According to r2SCAN+rVV10 with HSE06 band edges, Fe on Sc's site in BiScS3 in P21/m has an emission width at 300 K (hole capture at charge -1) of 0.30 eV. According to r2SCAN+rVV10, the (010) surface of C6H4Cl2CuN2S in P21/m (ending in Cl over Cu, from the bulk band edges) has an ionization potential of 6.8 eV. According to HSE06, the (1-10) face of C22H18CuN10O14S4 in P-1 (O-terminated, with half a layer of O2N2H2, H, C2O and N beneath, from the bulk band edges) has an electron affinity of 4.1 eV. At the r2SCAN+U level, the (11-20) face of LaCoSeO6 in P312 (O-terminated, with O and O beneath) shows a surface energy of 1.3 J/m². According to r2SCAN with HSE06 band edges, a vacant oxygen site in novgorodovaite (Ca2(C2O4)Cl2·2H2O) (Wyckoff site 4h, x = 0, y = 0.19, z = 0.5) has a transition level above valence band (+2/0) of 1.40 eV and a transition level below conduction band (+2/0) of 3.86 eV. According to HSE06, the (110) surface of Ba2FeGe2O7 in P-421m (ending in Ba over 2 O, from the bulk band edges) has an electron affinity of 0.7 eV. At the r2SCAN with HSE06 band edges level, a nitrogen-on-oxygen substitution in La4Al2O9 in P2_1/c (4e position (0.06, 0.74, 0.88), grown under conditions most conducive to this defect) shows a formation energy with Fermi level in mid gap of 1.44 eV. According to HSE06, antisite gallium on the aluminum sublattice in Sr2GaAlSe5 in Cmc2_1 has a transition level above valence band (+1/0) of 0.08 eV, a transition level below conduction band (+1/0) of 2.19 eV, a transition level above valence band (0/-1) of 2.01 eV and a transition level below conduction band (0/-1) of 0.26 eV. According to r2SCAN, the (10-1) surface of AlPO4·2H2O in P21/c (ending in H (out of OH) over O (out of AlPO3H), H, O (out of OH), H (out of OH), O, AlPO2H (out of AlPO3H), OH, O (out of OH) and AlPO3H) has an outer atoms move out from slab middle (H) of -0.54 Å. According to r2SCAN, the (001) surface of Ca2Pd2Ga in C2/c (ending in half a plane of Ga over Ca) has a mean surface energy of 1.07 J/m² and a mean tensile surface stress averaged over directions of 1.1 N/m. At the r2SCAN level, the (001) face of GdAu2Si2 in I4/mmm (Si-terminated, with Gd beneath) shows a work function of 5.0 eV. At the HSE06 level, the (311) face of cubic double perovskite Sr2AlTaO6 (terminated by half a layer of Ta, with SrO3 beneath, from the bulk band edges) shows an ionization potential of 6.6 eV.